Simulation summary

Crystal & Case & Method & Remark & C_Q(¹⁷O) [MHz] \\
\hline
amorphous mixed oxide of indium, gallium and zinc in the atomic proportions 4:2:3 & O atom (bonded to 2 Ga and 1 Zn at 1.86 to 2.07 Å), defect-free, melt-quenched sample 2 & r²SCAN with semicore states & such values missed their lab check; a learned potential made the glass; the sign means little, as η is near 1 & 4.70 \\
amorphous InGaZnO$_{4}$ & O atom (bonded to 2 In, 1 Ga and 1 Zn; 3.43 Å from the defect) at an O vacancy (charge +2; the missing O was bonded to 2 In and 1 Zn; nearest metals Zn at 2.0 Å, In at 2.1 Å, In at 2.3 Å, Zn at 2.7 Å and Zn at 3.1 Å) & LAK on r²SCAN geometries & such values missed their lab check; a learned potential made the glass & -3.29 \\